Relaxed structures from a DFT study of P on N's site at the threading mixed (a+c) dislocation in AlN (P63mc)

They can include metastable forms and reference structures, such as a clean host or a free molecule. Learned potentials proposed many of the starting structures, and made any amorphous part.

The defect in the dipole's cell (Al336N335P, charge +1, net moment 1 μB), relaxed in r2SCAN:
672
Lattice="18.421 -18.8895 1.8583 18.7425 18.8895 -2.6399 0 0 9.9566" pbc="T T T"
N 13.534 11.786 -1.578
N 22.898 11.66 -1.536
Al 27.485 7.245 -1.433
N 16.706 11.75 -1.395
N 19.837 11.699 -1.391
Al 25.939 9.861 -1.279
N 21.571 14.377 -1.252
N 18.491 14.417 -1.185
N 15.306 14.529 -1.219
Al 26.062 4.593 -1.084
Al 24.433 7.217 -1.097
Al 13.51 9.908 -1.083
Al 15.118 7.189 -0.967
Al 22.879 9.876 -0.996
Al 24.467 12.525 -1.014
Al 23.026 4.533 -0.869
Al 18.263 7.211 -0.868
Al 21.367 7.206 -0.912
Al 16.664 9.916 -0.889
Al 19.794 9.895 -0.867
N 20.4 17.1 -0.937
N 17.321 17.163 -0.902
Al 16.833 4.509 -0.792
Al 19.953 4.521 -0.779
Al 21.417 12.572 -0.797
Al 15.155 12.67 -0.816
Al 31.405 1.239 -0.685
Al 24.813 1.886 -0.733
Al 18.317 12.599 -0.735
Al 34.488 0.978 -0.62
Al 18.669 1.82 -0.594
Al 21.748 1.829 -0.638
Al 17.008 15.345 -0.523
Al 20.095 15.287 -0.533
N 31.873 4.679 -0.329
Al 18.924 18.015 -0.228
Al 9.441 0.449 -0.059
Al 33.412 3.704 -0.101
N 7.1 4.415 0.001
Al 6.555 0.778 0.072
Al 3.498 0.869 0.086
Al 13.177 -3.683 0.226
N 28.976 4.656 0.292
N 8.841 7.103 0.325
Al 5.432 3.537 0.403
N 27.435 7.259 0.447
N 10.378 4.267 0.498
N 10.422 9.927 0.511
N 8.72 -4.665 0.631
P 30.099 -3.894 0.617
Al 8.622 3.427 0.618
N 25.898 9.887 0.605
Al 11.767 -6.371 0.698
Al 30.549 3.905 0.702
Al 7.196 6.205 0.715
N 11.969 7.11 0.69
N 7.174 -7.272 0.788
Al 30.335 -6.27 0.757
N 26.047 4.569 0.797
N 24.412 7.217 0.789
N 13.547 9.909 0.831
Al 29.015 6.415 0.858
N 15.135 7.175 0.944
N 22.853 9.892 0.895
N 24.417 12.564 0.873
Al 10.257 -9.017 0.962
Al 10.274 -3.871 0.991
N 32.686 -1.534 1.005
N 13.678 4.405 0.979
N 23.036 4.515 1.022
N 18.272 7.203 1.035
N 21.364 7.203 0.982
Al 27.473 9.015 1.025
N 16.676 9.914 1.018
N 19.786 9.903 1.032
N 27.935 1.968 1.052
N 16.855 4.488 1.115
N 19.97 4.506 1.12
Al 10.364 6.115 1.069
N 21.384 12.599 1.099
N 15.196 12.669 1.096
Al 8.747 -6.413 1.197
N 5.827 -4.574 1.176
N 31.434 1.39 1.213
N 24.853 1.84 1.167
N 18.308 12.619 1.168
N 29.56 -0.503 1.27
N 34.51 1.053 1.288
N 12.5 1.609 1.334
N 15.602 1.76 1.311
N 18.694 1.8 1.307
N 21.777 1.807 1.261
Al 27.616 3.759 1.343
Al 25.981 6.356 1.282
Al 11.951 8.953 1.252
Al 32.391 -3.293 1.43
N 23.578 -0.889 1.446
N 26.624 -0.799 1.386
Al 13.562 6.244 1.447
Al 24.413 8.99 1.364
N 20.055 15.325 1.364
N 16.996 15.368 1.377
N 28.508 -3.395 1.468
N 7.798 -1.968 1.507
N 20.507 -0.904 1.496
Al 22.928 6.312 1.529
Al 15.103 8.988 1.515
Al 13.602 11.705 1.484
N 4.733 -1.834 1.625
N 11.321 -1.331 1.634
N 14.349 -0.996 1.629
N 17.43 -0.918 1.551
Al 12.158 3.434 1.553
Al 24.606 3.649 1.601
Al 16.724 6.3 1.617
Al 19.844 6.309 1.637
Al 18.238 9.001 1.616
Al 21.341 8.989 1.564
Al 22.922 11.653 1.553
N 22.326 -14.387 1.723
N 19.208 -14.34 1.734
Al 7.389 -3.749 1.734
N 19.234 -3.613 1.727
N 22.326 -3.612 1.685
N 25.456 -3.58 1.697
Al 34.304 -0.762 1.676
Al 31.317 -0.485 1.749
Al 15.32 3.576 1.724
Al 21.544 3.616 1.728
Al 16.736 11.703 1.675
Al 19.852 11.68 1.689
N 18.88 18.055 1.67
N 20.939 -6.317 1.85
N 16.17 -3.635 1.849
N 9.414 0.483 1.802
Al 26.46 1.035 1.806
Al 18.449 3.61 1.769
N 33.384 3.791 1.771
Al 21.572 14.356 1.833
N 16.151 -14.273 1.881
N 20.934 -11.686 1.871
N 24.084 -11.733 1.937
N 19.432 -8.993 1.946
N 22.552 -9.019 1.923
N 17.842 -6.309 1.943
N 24.069 -6.317 1.876
Al 20.27 0.909 1.945
Al 23.357 0.93 1.883
Al 29.588 1.431 1.866
Al 15.441 14.436 1.87
Al 18.51 14.39 1.892
Al 18.842 -17.979 1.976
N 17.836 -11.646 1.965
Al 4.406 -3.643 2.001
Al 28.259 -1.567 1.998
N 6.564 0.819 1.961
Al 14.124 0.831 2.009
N 3.518 0.898 1.983
Al 17.19 0.896 1.979
Al 33.044 2.011 2.037
N 16.344 -8.98 2.117
N 25.703 -9.021 2.056
N 27.243 -6.251 2.06
N 13.152 -3.759 2.092
Al 22.078 -1.793 2.133
Al 25.161 -1.742 2.095
Al 20.388 17.075 2.142
Al 20.733 -15.296 2.227
N 14.77 -11.607 2.232
N 14.779 -6.342 2.171
Al 19.004 -1.802 2.183
Al 11.173 0.519 2.184
Al 17.323 17.126 2.181
Al 17.663 -15.258 2.302
Al 20.799 -4.507 2.343
Al 23.908 -4.494 2.337
Al 15.941 -1.826 2.271
Al 9.492 -1.497 2.342
Al 6.351 -1.018 2.294
N 5.456 3.573 2.31
Al 22.475 -12.617 2.43
N 13.269 -8.972 2.433
Al 17.732 -4.508 2.434
Al 27.089 -4.412 2.39
Al 12.899 -1.97 2.391
Al 3.254 -0.923 2.362
Al 19.374 -12.581 2.45
Al 20.983 -9.903 2.503
Al 19.402 -7.2 2.505
Al 22.504 -7.211 2.468
N 8.64 3.438 2.51
N 30.408 3.711 2.469
Al 16.319 -12.536 2.632
N 11.728 -11.594 2.645
Al 17.9 -9.879 2.607
Al 24.106 -9.929 2.553
Al 25.652 -7.19 2.57
N 11.717 -6.341 2.576
Al 14.716 -4.553 2.641
N 7.225 6.224 2.624
Al 16.344 -7.204 2.677
N 30.492 -6.159 2.722
Al 8.196 1.591 2.665
Al 5.116 1.743 2.675
Al 2.036 1.804 2.682
N 28.956 6.373 2.738
Al 27.248 -9.95 2.773
N 10.207 -8.993 2.842
N 10.147 -3.654 2.763
Al 31.957 4.613 2.788
Al 14.841 -9.853 2.865
N 27.425 8.988 2.907
Al 13.298 -12.477 3.017
Al 13.297 -7.207 2.997
Al 28.827 -7.129 2.957
N 10.418 6.119 2.991
N 8.692 -6.358 3.076
Al 11.704 -4.553 3.094
Al 7.1 4.372 3.063
Al 11.79 -9.85 3.248
N 27.521 3.675 3.211
N 25.93 6.319 3.168
N 11.982 8.945 3.169
N 32.357 -3.408 3.283
N 24.375 8.972 3.252
Al 10.266 -7.246 3.44
N 12.14 3.445 3.445
Al 29.079 4.633 3.406
N 13.588 6.233 3.358
N 22.89 6.286 3.423
Al 8.805 7.077 3.383
N 15.125 8.98 3.427
N 13.638 11.682 3.39
N 22.904 11.658 3.442
N 24.546 3.604 3.491
N 16.722 6.286 3.522
N 19.821 6.291 3.537
Al 27.484 7.245 3.546
N 18.237 9 3.518
N 21.322 8.982 3.459
N 7.29 -3.662 3.599
N 34.267 -0.751 3.568
N 31.316 -0.551 3.623
N 15.3 3.557 3.631
N 21.5 3.583 3.626
Al 10.415 4.285 3.581
Al 10.378 9.877 3.57
N 16.747 11.716 3.582
N 19.852 11.692 3.587
Al 8.842 -4.623 3.748
Al 30.798 -4.403 3.658
N 26.415 0.976 3.704
N 18.418 3.584 3.673
Al 25.94 9.862 3.699
N 21.584 14.376 3.727
N 20.23 0.874 3.845
N 23.313 0.889 3.783
N 29.537 1.314 3.751
Al 11.949 7.103 3.751
N 18.532 14.411 3.796
N 15.484 14.459 3.762
N 18.861 -17.946 3.878
Al 7.226 -7.254 3.886
N 4.341 -3.595 3.891
N 28.206 -1.664 3.902
N 14.097 0.796 3.904
N 17.155 0.862 3.878
N 33.03 2.046 3.92
Al 26.064 4.588 3.897
Al 24.434 7.215 3.881
Al 13.538 9.864 3.918
N 22.042 -1.83 4.032
N 25.127 -1.788 3.992
Al 13.655 4.441 4.042
Al 15.126 7.172 4.016
Al 22.881 9.875 3.982
Al 24.469 12.525 3.964
N 20.407 17.098 4.044
N 20.75 -15.268 4.13
N 18.964 -1.837 4.08
Al 32.685 -1.623 4.081
N 11.153 0.551 4.059
Al 23.03 4.528 4.109
Al 18.269 7.203 4.112
Al 21.37 7.203 4.066
Al 16.679 9.896 4.093
Al 19.8 9.89 4.113
N 17.332 17.145 4.085
N 17.669 -15.221 4.198
N 20.767 -4.531 4.241
N 23.884 -4.521 4.238
N 15.899 -1.866 4.166
N 9.434 -1.387 4.244
N 6.293 -0.961 4.196
Al 24.826 1.869 4.246
Al 27.893 2.037 4.155
Al 16.837 4.503 4.188
Al 19.956 4.517 4.2
Al 15.202 12.622 4.166
Al 18.333 12.593 4.242
Al 21.423 12.571 4.181
N 19.374 -12.56 4.347
N 22.488 -12.593 4.332
Al 5.848 -4.597 4.274
N 17.689 -4.537 4.326
N 27.058 -4.438 4.322
N 12.879 -2.026 4.269
N 3.201 -0.875 4.262
Al 31.41 1.233 4.311
Al 21.754 1.826 4.34
N 20.979 -9.894 4.402
N 19.378 -7.21 4.401
N 22.497 -7.22 4.372
Al 29.572 -0.502 4.359
Al 34.506 0.993 4.368
Al 12.5 1.673 4.406
Al 15.585 1.788 4.387
Al 18.672 1.818 4.385
Al 20.11 15.285 4.45
N 16.301 -12.51 4.519
N 17.879 -9.872 4.499
N 24.119 -9.923 4.46
N 25.664 -7.206 4.483
N 14.653 -4.589 4.524
Al 23.554 -0.864 4.527
Al 26.606 -0.767 4.46
Al 17.047 15.323 4.484
Al 17.382 -17.027 4.597
N 16.3 -7.217 4.566
Al 7.747 -2.045 4.607
Al 17.412 -0.895 4.63
Al 20.484 -0.886 4.574
N 8.146 1.658 4.556
N 1.992 1.846 4.581
N 5.075 1.791 4.573
N 27.277 -9.959 4.688
Al 4.709 -1.866 4.704
Al 11.293 -1.213 4.731
Al 14.335 -0.955 4.706
N 31.877 4.689 4.651
Al 19.248 -14.369 4.817
Al 22.347 -14.416 4.797
N 14.801 -9.86 4.75
Al 19.216 -3.596 4.806
Al 22.295 -3.594 4.756
Al 25.394 -3.547 4.754
Al 28.509 -3.364 4.818
Al 18.925 18.011 4.752
N 13.249 -12.498 4.895
Al 20.947 -11.699 4.949
N 13.239 -7.235 4.881
N 28.854 -7.149 4.855
Al 20.925 -6.305 4.927
Al 24.04 -6.306 4.947
Al 16.167 -3.609 4.934
Al 9.442 0.448 4.918
Al 33.412 3.71 4.877
Al 16.213 -14.305 4.975
Al 24.074 -11.75 5.005
Al 19.44 -8.99 5.027
Al 22.542 -9.018 4.996
Al 17.845 -6.297 5.027
N 11.619 -4.633 4.962
Al 6.557 0.778 5.05
N 7.099 4.412 4.978
Al 17.871 -11.658 5.052
N 11.742 -9.873 5.129
Al 25.673 -9.032 5.122
Al 27.188 -6.261 5.128
Al 3.503 0.869 5.064
Al 16.37 -8.978 5.206
Al 13.178 -3.683 5.204
Al 14.824 -11.627 5.324
N 10.206 -7.277 5.319
Al 14.799 -6.322 5.265
N 28.964 4.667 5.266
N 8.835 7.093 5.3
Al 5.432 3.535 5.382
N 27.431 7.264 5.425
Al 13.312 -8.982 5.528
N 30.891 -4.453 5.537
N 10.379 4.264 5.476
N 10.397 9.894 5.481
N 8.723 -4.665 5.608
Al 8.622 3.426 5.596
N 25.895 9.89 5.584
Al 11.786 -11.618 5.744
Al 11.768 -6.371 5.676
Al 30.466 -6.34 5.678
Al 30.541 3.939 5.672
Al 7.192 6.2 5.693
N 11.967 7.107 5.669
N 7.177 -7.272 5.765
N 26.046 4.569 5.776
Al 29.01 6.424 5.839
N 24.41 7.219 5.767
N 13.521 9.927 5.831
Al 10.257 -9.016 5.94
N 15.131 7.182 5.927
N 22.85 9.894 5.874
N 24.413 12.566 5.852
Al 10.275 -3.87 5.97
N 32.679 -1.61 5.97
N 27.941 1.965 6.038
N 13.678 4.406 5.958
N 23.035 4.517 6
Al 10.361 6.112 6.047
N 18.27 7.207 6.015
N 21.363 7.205 5.961
Al 27.47 9.018 6.004
N 16.667 9.919 6
N 19.781 9.906 6.012
N 24.85 1.842 6.141
N 16.854 4.49 6.095
N 19.969 4.508 6.099
N 18.287 12.618 6.145
N 21.375 12.6 6.078
N 15.142 12.656 6.072
Al 8.748 -6.412 6.176
N 5.832 -4.574 6.154
Al 32.442 -3.453 6.222
N 29.561 -0.546 6.228
N 31.446 1.34 6.206
N 21.776 1.809 6.239
Al 11.934 8.952 6.232
N 26.615 -0.805 6.346
N 34.513 1.026 6.271
N 12.499 1.61 6.313
N 15.602 1.761 6.29
N 18.693 1.801 6.286
Al 27.617 3.759 6.324
Al 25.979 6.357 6.261
Al 24.41 8.991 6.343
N 20.026 15.321 6.349
N 23.573 -0.887 6.425
Al 13.559 6.246 6.426
N 16.911 15.349 6.384
N 17.339 -16.991 6.495
N 7.799 -1.968 6.485
N 17.429 -0.918 6.529
N 20.505 -0.903 6.473
Al 12.157 3.434 6.531
Al 22.926 6.313 6.507
Al 15.088 9.006 6.494
Al 21.337 8.991 6.542
Al 22.916 11.655 6.532
Al 13.503 11.772 6.453
N 4.736 -1.834 6.604
N 11.321 -1.331 6.612
N 14.349 -0.996 6.607
Al 24.604 3.65 6.577
Al 16.72 6.305 6.596
Al 19.841 6.311 6.616
Al 18.231 9.008 6.595
N 18.858 18.05 6.648
N 22.326 -14.388 6.701
N 19.21 -14.338 6.713
Al 7.391 -3.749 6.713
N 19.229 -3.612 6.705
N 22.313 -3.611 6.658
N 25.411 -3.577 6.654
Al 34.29 -0.8 6.654
Al 31.315 -0.539 6.729
Al 15.32 3.577 6.702
Al 18.448 3.612 6.748
Al 21.542 3.617 6.706
N 33.387 3.778 6.746
Al 16.701 11.719 6.651
Al 19.838 11.685 6.667
N 20.934 -11.687 6.849
N 20.934 -6.317 6.828
N 16.168 -3.634 6.827
N 28.553 -3.447 6.786
N 9.414 0.483 6.78
Al 26.453 1.031 6.77
Al 29.599 1.413 6.837
Al 21.555 14.357 6.812
Al 15.244 14.451 6.806
N 16.154 -14.27 6.861
N 24.081 -11.738 6.914
N 17.837 -11.645 6.944
N 19.43 -8.993 6.924
N 22.548 -9.021 6.9
N 17.841 -6.309 6.921
N 24.055 -6.32 6.854
N 6.565 0.819 6.939
Al 20.269 0.91 6.923
Al 23.354 0.932 6.86
Al 18.46 14.388 6.872
Al 18.851 -17.975 6.955
N 25.69 -9.033 7.033
N 27.195 -6.282 7.027
Al 4.412 -3.643 6.981
Al 28.227 -1.554 6.99
Al 14.124 0.831 6.987
N 3.519 0.897 6.962
Al 17.189 0.897 6.957
Al 33.047 1.994 7.009
N 16.344 -8.979 7.095
N 14.778 -6.342 7.149
N 13.151 -3.759 7.07
Al 22.073 -1.793 7.108
Al 25.151 -1.744 7.066
Al 20.371 17.074 7.119
Al 20.735 -15.296 7.206
N 14.772 -11.604 7.209
Al 15.94 -1.826 7.249
Al 19.001 -1.801 7.16
Al 11.173 0.519 7.162
Al 17.286 17.122 7.152
Al 17.667 -15.254 7.283
Al 20.79 -4.506 7.32
Al 23.883 -4.494 7.308
Al 26.987 -4.44 7.337
Al 9.491 -1.496 7.321
Al 6.352 -1.018 7.273
Al 3.256 -0.923 7.342
N 5.456 3.573 7.289
Al 19.374 -12.58 7.429
Al 22.473 -12.619 7.408
N 13.268 -8.971 7.411
Al 22.495 -7.214 7.446
Al 17.73 -4.507 7.412
Al 30.301 -4.296 7.385
Al 12.899 -1.97 7.37
N 30.413 3.71 7.432
Al 20.98 -9.904 7.481
Al 24.098 -9.936 7.531
Al 19.399 -7.201 7.484
N 8.64 3.438 7.488
Al 16.319 -12.534 7.611
N 11.726 -11.592 7.624
Al 17.899 -9.879 7.586
Al 25.624 -7.205 7.552
N 11.715 -6.34 7.555
N 30.352 -6.218 7.563
Al 14.715 -4.553 7.62
Al 8.196 1.591 7.644
N 7.223 6.223 7.602
Al 16.342 -7.203 7.656
N 10.145 -3.654 7.742
Al 5.116 1.742 7.653
Al 2.036 1.802 7.661
N 28.959 6.372 7.718
Al 27.233 -9.967 7.751
Al 14.841 -9.851 7.843
N 10.205 -8.991 7.821
Al 31.963 4.604 7.763
Al 28.765 -7.164 7.893
N 27.425 8.988 7.886
Al 13.3 -12.469 7.997
Al 13.296 -7.206 7.976
Al 7.1 4.371 8.042
N 10.416 6.12 7.969
N 8.69 -6.357 8.054
Al 11.703 -4.552 8.073
N 32.109 -3.481 8.096
N 25.928 6.323 8.146
N 11.966 8.953 8.149
Al 11.789 -9.847 8.227
N 27.522 3.687 8.188
N 24.373 8.974 8.231
N 13.584 6.239 8.336
Al 10.264 -7.244 8.419
N 12.14 3.447 8.423
Al 29.089 4.63 8.386
N 22.887 6.29 8.401
Al 8.803 7.077 8.363
N 15.103 9.012 8.401
N 21.316 8.986 8.438
N 34.212 -0.782 8.542
N 24.541 3.614 8.467
N 16.715 6.297 8.5
N 19.816 6.297 8.515
N 18.224 9.013 8.497
Al 10.363 9.885 8.547
N 7.285 -3.661 8.578
N 31.283 -0.554 8.606
N 15.298 3.56 8.608
N 21.496 3.586 8.605
Al 10.415 4.287 8.559
Al 8.839 -4.622 8.728
N 26.39 1.01 8.67
N 29.534 1.333 8.723
N 18.415 3.588 8.651
Al 11.946 7.11 8.729
N 20.226 0.876 8.823
N 23.305 0.894 8.762
N 18.864 -17.949 8.856
Al 7.222 -7.252 8.865
N 4.33 -3.596 8.871
N 28.128 -1.506 8.854
N 14.096 0.797 8.882
N 17.154 0.863 8.856
N 33.027 2.043 8.89
N 22.031 -1.829 9.009
N 25.11 -1.78 8.973
Al 32.603 -1.69 9.034
N 11.152 0.552 9.037
Al 13.654 4.445 9.019
N 20.751 -15.269 9.108
N 15.897 -1.866 9.144
N 18.959 -1.836 9.059
Al 27.886 2.049 9.122
N 17.67 -15.228 9.178
N 20.755 -4.533 9.22
N 23.847 -4.523 9.217
N 26.926 -4.456 9.228
N 12.877 -2.025 9.248
N 9.432 -1.386 9.223
N 6.288 -0.961 9.175
N 3.191 -0.877 9.241
N 19.373 -12.562 9.325
N 22.487 -12.594 9.311
Al 5.84 -4.595 9.254
N 17.685 -4.538 9.305
N 20.976 -9.896 9.381
N 24.115 -9.925 9.439
N 19.374 -7.212 9.38
N 22.489 -7.223 9.35
Al 29.555 -0.469 9.358
Al 12.5 1.674 9.384
Al 15.584 1.79 9.365
N 16.301 -12.514 9.497
N 17.878 -9.874 9.478
N 16.299 -7.218 9.544
N 25.648 -7.209 9.467
N 14.652 -4.59 9.503
Al 28.21 -3.202 9.539
Al 23.537 -0.86 9.505
Al 26.549 -0.701 9.453
N 8.144 1.658 9.534
Al 17.38 -17.037 9.575
Al 7.744 -2.044 9.586
Al 17.409 -0.894 9.608
Al 20.477 -0.884 9.553
N 1.986 1.844 9.56
N 5.072 1.791 9.552
N 27.267 -9.966 9.668
N 14.8 -9.862 9.729
Al 22.275 -3.593 9.738
Al 25.335 -3.547 9.744
Al 4.702 -1.866 9.682
Al 11.291 -1.213 9.709
Al 14.334 -0.954 9.684
Al 19.247 -14.371 9.795
Al 22.347 -14.417 9.776
N 28.809 -7.167 9.818
Al 19.209 -3.595 9.785
N 13.251 -12.503 9.874
Al 20.946 -11.7 9.928
N 13.238 -7.235 9.859
Al 20.921 -6.306 9.905
Al 24.028 -6.307 9.926
N 11.618 -4.633 9.941
Al 16.164 -3.609 9.913
Al 16.212 -14.311 9.952
Al 24.074 -11.751 9.984
Al 17.87 -11.66 10.03
Al 19.438 -8.992 10.006
Al 22.539 -9.02 9.976
Al 17.843 -6.297 10.005
N 11.742 -9.874 10.107
Al 25.668 -9.032 10.102
Al 27.168 -6.244 10.099
Al 16.369 -8.979 10.184
Al 14.798 -6.322 10.244
Al 14.825 -11.629 10.304
N 10.206 -7.277 10.297
Al 13.312 -8.983 10.506
Al 11.789 -11.62 10.722
N 17.328 -16.999 11.471
